Computed values

freestanding (001)-oriented HfO2 thin film 6 cation layers thick, cut from the ferroelectric orthorhombic Pca2_1 phase, polar axis c, at -3% biaxial strain, with 1 × (OH⁻ added on the positive face and H⁺ added on the negative face) per 25 Å² cell by r2SCAN+rVV10 (remark: not checked against measurements; rough, as the bare film leaves this phase) → E_ads per charge pair put on the faces of the bare film by taking up H2O (negative if favourable) -0.919 eV
bare TiN(100), MoF6 adsorbed on a full inhibitor layer of ethanol (bound by EtOH → C2H5O* + ½ H2; 6.7 per nm²), less one molecule per cell,, 1.78 nm² cell, gas at 10 Pa by transition-state theory on r2SCAN+rVV10 (remark: not checked against measurements; with estimated vibrations) → log10 of the equilibrium site occupancy (fraction of sites) by the intact molecule at 400 °C, neglecting reactions 0.0